{"formula": "Ba2ZnZrTe5", "sg": "Cmc21", "xc": "r2SCAN+rVV10 shifted to the HSE06 gap", "refractive index at long wavelengths": 3.06, "electronic permittivity": 9.36, "refractive index at 589 nm": 4.01, "birefringence at long wavelengths": 0.285, "birefringence at 589 nm": 0.592, "onset of direct absorption at 1 per μm [eV]": 0.96}